Simulation summary

HLE17 gives tetragonal KAlSe<sub>2</sub> [I4/mcm] a direction-averaged hole mass m<sub>h</sub> (harmonic mean) of 1.563 m₀ and a median optical transition energy of 6.992 eV.
rVV10 gives monoclinic C<sub>8</sub>H<sub>6</sub>Te<sub>2</sub> [P2<sub>1</sub>/c] (at 2 GPa) (remark: doubtful) a direction-averaged hole mass m<sub>h</sub> (harmonic mean) of 0.720 m₀.
rVV10 gives trigonal CaTiN<sub>2</sub> [P3m1] a direction-averaged hole mass m<sub>h</sub> (harmonic mean) of 0.714 m₀.
r2SCAN gives γ-TaNO (-0.8% biaxial strain in the (100) plane) (remark: doubtful) a direction-averaged hole mass m<sub>h</sub> (harmonic mean) of 1.117 m₀.